With DFT-PBEsol, we obtain for rhombohedral KNbO3 (ε_[11-20] = -2%, uniaxial) a calculated direct gap Eg,dir of 2.648 eV. Calculations on GaAl4As5 (space group Cm) (-3% uniaxial strain along [001], other dimensions held) with DFT-PBEsol yield a calculated direct gap Eg,dir of 1.547 eV. Calculations on tetragonal BaCaHf2O6 (space group #123) with HSE06@PBE yield a calculated direct gap Eg,dir of 5.740 eV. Calculations on Y2GeO5 (space group C2/c) (-1.2% biaxial strain in the (100) plane) with mBJ yield a calculated direct gap Eg,dir of 6.368 eV. Calculations on monoclinic SnWO5 (space group #6) (pressurized to 8 GPa) with PW91 yield a calculated direct gap Eg,dir of 0.915 eV. Calculations on orthorhombic Mg5SSe3Te (space group #44) with r²SCAN+rVV10 yield a calculated direct gap Eg,dir of 2.586 eV. With DFT-HSE06, we obtain for tetragonal ScPb2SbO6 (space group #123) a calculated direct gap Eg,dir of 3.386 eV. Calculations on 27R-SiC (+3.6% [1-100] uniaxial strain, lateral dimensions fixed) with DFT-PBEsol yield a calculated direct gap Eg,dir of 2.977 eV. Experimentally, unstrained SiC (3C, F-43m) has a smallest direct gap of 6.0 eV (298 K). With DFT-PBEsol, we obtain for an atomically thin sheet of ZrSe2 a calculated direct gap Eg,dir of 1.057 eV. Calculations on trigonal SnGeO4 (space group #164) (+2% (0001) biaxial strain, out-of-plane dimension fixed) with DFT-HSE06 yield a calculated direct gap Eg,dir of 2.610 eV. Calculations on rhombohedral KYF4 (space group #166) (under +1.5% shear between [0001] and [1-100]) with HSE06@PBE yield a calculated direct gap Eg,dir of 9.248 eV. Calculations on trigonal InGaAlAs3 (space group #156) with r²SCAN+D3(BJ) yield a calculated direct gap Eg,dir of 0.471 eV.